With HSE06-D3(BJ)//r2SCAN+rVV10, we obtain for the reaction O-Ti(C5H5)(NMe2)2* + H2O → O-Ti(C5H5)(NMe2)(OH)* + HNMe2 (co-reactant's ligand exchange; following O-H* + TiCp(NMe2)3 → O-Ti(C5H5)(NMe2)2* + HNMe2; the grafted Ti is bonded to one O of the surface) on (101)-oriented alpha-cristobalite SiO$_{2}$ with a silanol number of 4.9 OH/nm2 (all single silanols) (1.63 nm² supercell) a lowest unoccupied level of the slab (after the step, with any gaseous product gone, relative to vacuum) of -1.91 eV.